Computed values

Calculations on hexagonal YCu$_{5}$(10$\bar{1}$0) deposited on trigonal samarium oxysulfide (01$\bar{1}$1) with r2SCAN+rVV10 with HSE06 band edges (remark: this method failed a lab check: a barrier's change between two metals on one substrate; 4f levels left out) yield an electron barrier of 0.89 eV and a hole barrier of 3.04 eV.
Calculations on hexagonal vanadium aluminum carbide (0001) deposited on monoclinic arsenic triselenide (010) with r2SCAN+rVV10 with HSE06 band edges (remark: this method failed a lab check: a barrier's change between two metals on one substrate) yield an electron barrier of 1.52 eV and a hole barrier of 0.45 eV.
Calculations on cubic nickel monoaluminide (110) deposited on hexagonal beryllium oxide (10$\bar{1}$0) with r2SCAN+rVV10 with HSE06 band edges (remark: this method failed a lab check: a barrier's change between two metals on one substrate) yield an electron barrier of 5.08 eV and a hole barrier of 4.52 eV.
In the lab, Pd on TiO2 shows a Schottky barrier for electrons of 0.67 eV (initial value in air, before hydrogen exposure). Calculations on Pd(111) on TiO2(110) (brookite structure) with r2SCAN+rVV10 with HSE06 band edges yield an electron barrier of 0.81 eV.
With r2SCAN with hybrid band edges, we obtain for the a-Ta$_{0.8}$La$_{0.2}$O$_{2.3}$/gallium nitride interface (remark: a learned potential made the glass; this method failed a lab check: barrier for electrons) an electron barrier of 1.546 eV.
With r2SCAN+rVV10 with HSE06 band edges, we obtain for Al(111) on NaF(001) (rock salt structure) an electron barrier of 2.58 eV.
With r2SCAN with HSE06 band edges, we obtain for a NbPt$_{2}$/β-Ga$_{2}$O$_{3}$(010) Schottky junction (remark: this method failed its lab check) an electron barrier of 0.39 eV and a hole barrier of 3.79 eV.
Calculations on orthorhombic scandium monosilicide (001) deposited on C-type gadolinium oxide (110) with r2SCAN+rVV10 with HSE06 band edges (remark: this method failed a lab check: a barrier's change between two metals on one substrate; 4f levels left out) yield an electron barrier of 1.08 eV and a hole barrier of 4.31 eV.
With r2SCAN with hybrid band edges, we obtain for amorphous BYO3 on GaN (remark: a learned potential made the glass; this method failed a lab check: barrier for electrons) an electron barrier of 2.70 eV.
Calculations on gold contact on beta-phase Ga$_{2}$O$_{3}$, Au(001)/β-Ga$_{2}$O$_{3}$(100), with iron on the gallium site at the interface (2.83 x 10^14 cm^-2) with r2SCAN (remark: an idealized interface; this method failed its lab check on Si and Ge) yield an electron barrier of 0.48 eV and a hole barrier of 2.55 eV.
Calculations on cubic tetrairon nitride (110) deposited on cubic copper niobium selenide (110) with r2SCAN+rVV10 with HSE06 band edges (remark: this method failed a lab check: a barrier's change between two metals on one substrate) yield an electron barrier of 0.67 eV and a hole barrier of 1.48 eV.
Calculations on a RuSb/gallium nitride (000$\bar{1}$) Schottky junction with r2SCAN with HSE06 band edges (remark: this method failed its lab check) yield an electron barrier of 1.74 eV and a hole barrier of 1.42 eV.
With r2SCAN+rVV10 with HSE06 band edges, we obtain for Immm Nb3B4(001) on Fd-3m Ca2Ta2O7(100) (remark: this method failed a lab check: a barrier's change between two metals on one substrate) an electron barrier of 1.51 eV and a hole barrier of 2.21 eV.
Calculations on copper(111)/Mg-terminated potassium magnesium fluoride (001) (cubic perovskite type) with r2SCAN+rVV10 with HSE06 band edges yield an electron barrier of 5.00 eV.
With r2SCAN with HSE06 band edges, we obtain for a ScSn$_{2}$/3C-SiC(110) Schottky junction (remark: this method failed its lab check) an electron barrier of 0.64 eV and a hole barrier of 1.58 eV.
Calculations on Sc$_{3}$Si$_{5}$(11$\bar{2}$0)/Si(001) interface with Sb substituted for Si (1.12 x 10^14 cm^-2) with HSE06 (remark: an idealized interface; the same calculation in r2SCAN failed its lab check) yield an electron barrier of 0.11 eV and a hole barrier of 1.04 eV.